First-principles data

the reaction WO2Cl2(g) + 3/2 Si2H6(g) → W(s) + SiCl2(g) + 2 SiO(g) + 9/2 H2(g) was studied in ωB97M(2) with measured sublimation enthalpies (remark: the same calculation in ωB97M-V missed its lab check), where its enthalpy of reaction at 298 K equals 2.90 eV.
the reaction Co(acac)2(g) + 16 H2O(g) → Co(s) + 10 CO2(g) + 23 H2(g) (acac: acetylacetonate) was studied in ωB97M-V with measured sublimation enthalpies (remark: this method missed its lab check), where its enthalpy of reaction at 298 K equals 7.81 eV.